With r2SCAN+rVV10, we obtain for C4H12N2O13Si6 (C2/c) a band gap pressure coefficient of 68.2 meV/GPa, a theoretical bandgap volume deformation potential αV of -1.63 eV, a theoretical logarithmic volume derivative of the minimum direct bandgap of -2.30 eV and a bulk modulus of 23.9 GPa.
Calculations on AgAuSe4 (P2/c) with DFT-r2SCAN yield a band gap pressure coefficient of -63.6 meV/GPa, a theoretical bandgap volume deformation potential αV of 2.18 eV and a bulk modulus of 34.4 GPa.